{"compound": "Zr2TaNbN4", "space_group": "Cm", "system": "1 + 1 superlattice", "method": "AM05", "volume [Å3/atom]": 11.1}
{"compound": "MoNbS4", "space_group": "P-6m2", "method": "PBE+D3(BJ)", "volume [Å3/atom]": 17.9}
{"compound": "YGdO3", "space_group": "P3m1", "method": "GGA-PBEsol", "volume [Å3/atom]": 13.6}
{"compound": "PbCdSeTe", "space_group": "R3m", "method": "PET-OMAD-S (machine-learned potential)", "volume [Å3/atom]": 27.5}